Computed values

- GeO₄Sn₂ (Pc): r2SCAN+rVV10 theoretical direct band gap 1.20 eV
- GeW2S6 (Pm): r2SCAN+rVV10 theoretical direct band gap 0.73 eV
- RbLiCl2 (P3121): PBE0 theoretical direct band gap 7.26 eV, calculated density 2.28 g cm⁻³, E_hull (compound itself excluded from the hull) 0 meV/atom
- Cl₆NiV (R3): r2SCAN+U theoretical direct band gap 1.11 eV